We ran DD-r²SCAN on substitutional arsenic complexed with a nitrogen interstitial (As_Si–Nᵢ) in diamond cubic Si (net spin 0 μB at charge +2 and 1 μB at charge +1) (remark: one charge is never the lowest (negative U); the pair isn't bound at some charges; such values missed their lab check) and found that its vertical emission energy if radiative (electron capture at charge +2) is 0.90 eV, its vertical photoionization energy (electron release from charge +1) is 1.14 eV and its vertical photoionization energy (hole release from charge +2) is 0.25 eV.
We ran DD-r²SCAN on titanium at the hafnium position complexed with a vacancy on the oxygen sublattice (Ti_Hf–V_O) in monoclinic HfO₂ (on the O site with 4 Hf neighbours at a mean 2.20 Å, net spin 1 μB at charge -1 and 2 μB at charge -2) (remark: the host also self-traps holes; such values missed their lab check) and found that its vertical emission energy if radiative (hole capture at charge -2) is 4.71 eV and its vertical photoionization energy (hole release from charge -1) is 6.40 eV.
When rhenium at the gallium position (Re_Ga) in beta-Ga₂O₃ [C2/m] (on the Ga site with 6 O neighbours at a mean 2.00 Å, net spin 0 μB at charge +4 and 1 μB at charge +3, in a metastable form at charge +4) is calculated with HISS (remark: such values missed their lab check), the vertical emission energy if radiative (electron capture at charge +4) is 3.34 eV.
We ran DD-r²SCAN on an oxygen self-interstitial (Oᵢ) in HfO₄Zr [Pc] (net spin 1 μB at charge +1 and 0 μB at charge 0) (remark: one charge is never the lowest (negative U); such values missed their lab check) and found that its vertical emission energy if radiative (electron capture at charge +1) is 3.83 eV and its vertical photoionization energy (electron release from charge 0) is 6.31 eV.